Computed values

1. As1 Sc3 Te1 [P21/m], In atom occupying a Sc lattice site (InSc) (12-fold site), substituted fraction x = 1/18: HSE06 near-Fermi-level density of states (DOS, window half-width ≈ 0.4 eV) 0.504 states/eV per atom
2. Bi1 Ca2 Pd9 [P4/mmm], Pt atom occupying a Pd lattice site (PtPd) (site 1 of 4), substituted fraction x = 1/18: r2SCAN near-Fermi-level density of states (DOS, window half-width ≈ 0.4 eV) 0.604 states/eV per atom
3. In3 Te4 [R-3m], Zn atom occupying an In lattice site (ZnIn) (site 1 of 2), substituted fraction x = 1/12: r2SCAN+D3(BJ) (remark: doubtful) near-Fermi-level density of states (DOS, window half-width ≈ 0.4 eV) 0.208 states/eV per atom
4. HfZrV2S8 [C2/m]: r2SCAN+D3(BJ) near-Fermi-level density of states (DOS, window half-width ≈ 0.4 eV) 0.401 states/eV per atom, spin polarization ratio near the Fermi energy 85.11 %, largest single-site spin moment (m_max) 1.198 μB
5. Al1 Ga3 N2 P2 [R3m], C atom occupying a N lattice site (CN) (next to 4 Ga), doped with 25% carbon: rMGGAC near-Fermi-level density of states (DOS, window half-width ≈ 0.4 eV) 0.143 states/eV per atom
6. Ni2 Pt3 Y1 [P6/mmm], neutral H interstitial (H(i)), supercell size: 36 atoms: N12 near-Fermi-level density of states (DOS, window half-width ≈ 0.4 eV) 0.874 states/eV per atom
7. La9In3N2 [P-3m1], Sn substituting for In (site 2 of 2), 1 in 6: r2SCAN near-Fermi-level density of states (DOS, window half-width ≈ 0.4 eV) 0.834 states/eV per atom
8. Fe1 Os1 Ru2 Ta12 [Cm]: PBEsol near-Fermi-level density of states (DOS, window half-width ≈ 0.4 eV) 0.632 states/eV per atom, ΔE_mix vs. C2/m Ta6FeRu and C2/m Ta6OsRu 0.855 meV per atom
9. V2Ru [I4/mmm], Pd substituting for Ru, 1 in 9: r2SCAN+rVV10 near-Fermi-level density of states (DOS, window half-width ≈ 0.4 eV) 0.864 states/eV per atom
10. Cu1 Ru3 Y2 [R-3m], neutral Cu on the Ru site (CuRu), supercell size: 24 atoms: LDA near-Fermi-level density of states (DOS, window half-width ≈ 0.4 eV) 0.915 states/eV per atom
11. LiMgCu12Al2 [Imm2]: r2SCAN near-Fermi-level density of states (DOS, window half-width ≈ 0.4 eV) 0.262 states/eV per atom, ΔE_mix vs. P-6m2 MgCu6Al and P-6m2 LiCu6Al 0.450 meV per atom
12. Sr3PtSn3 [P-1], Ge substituting for Sn (next to 1 Pt and 1 Sn), 1 in 12: r2SCAN near-Fermi-level density of states (DOS, window half-width ≈ 0.4 eV) 0.403 states/eV per atom
13. Sc3Zr3MnAs2 [P31m], neutral Zr interstitial, 27-atom cell: LDA near-Fermi-level density of states (DOS, window half-width ≈ 0.4 eV) 0.950 states/eV per atom
14. Ca2MgPd4Sb3 [P-4m2], Cd substituting for Ca, 1 in 8: r2SCAN near-Fermi-level density of states (DOS, window half-width ≈ 0.4 eV) 0.461 states/eV per atom
15. Al1 Zn3 [P4/mmm], neutral Al vacancy (VAl), supercell size: 32 atoms: PBEsol near-Fermi-level density of states (DOS, window half-width ≈ 0.4 eV) 0.281 states/eV per atom
16. Ti3InAl2 [P4/mmm], V substituting for Ti (next to 8 Al and 4 Ti), 1 in 12: r2SCAN+SOC near-Fermi-level density of states (DOS, window half-width ≈ 0.4 eV) 0.749 states/eV per atom
17. Sc5 Se4 [I4/m], P atom occupying a Se lattice site (PSe), substituted fraction x = 1/12: HISS near-Fermi-level density of states (DOS, window half-width ≈ 0.4 eV) 0.608 states/eV per atom
18. Ag4 Hf1 Mg5 [P4/mmm], neutral Hf vacancy (VHf), supercell size: 40 atoms: AM05 near-Fermi-level density of states (DOS, window half-width ≈ 0.4 eV) 0.444 states/eV per atom
19. Ca1 Pd6 Y1 [P4/mmm], Zr atom occupying a Ca lattice site (ZrCa), substituted fraction x = 1/4: HSE06 near-Fermi-level density of states (DOS, window half-width ≈ 0.4 eV) 0.344 states/eV per atom
20. Fe2 Hf3 In3 [P31m], Cd atom occupying an In lattice site (CdIn), substituted fraction x = 1/9: HSE12 near-Fermi-level density of states (DOS, window half-width ≈ 0.4 eV) 0.493 states/eV per atom
21. Ba1 Ir1 P1 [P213], Se atom occupying a P lattice site (SeP), substituted fraction x = 1/8: HSE06 near-Fermi-level density of states (DOS, window half-width ≈ 0.4 eV) 0.200 states/eV per atom
22. Ta4AlC3 [P63/mmc], Ru substituting for Ta (6-fold site), 12.5% Ru: HSE06 near-Fermi-level density of states (DOS, window half-width ≈ 0.4 eV) 0.264 states/eV per atom
23. Au1 Co2 Sc5 [Fmmm], neutral Au on the Sc site (AuSc) (site 3 of 3), supercell size: 32 atoms: LDA near-Fermi-level density of states (DOS, window half-width ≈ 0.4 eV) 0.971 states/eV per atom
24. Co5 Fe1 [P-62m], Cu atom occupying a Fe lattice site (CuFe), substituted fraction x = 1/6: BEEF-vdW near-Fermi-level density of states (DOS, window half-width ≈ 0.4 eV) 1.034 states/eV per atom, spin polarization ratio near the Fermi energy -66.08 %, total spin magnetic moment of the cell 61.63 μB, largest single-site spin moment (m_max) 2.612 μB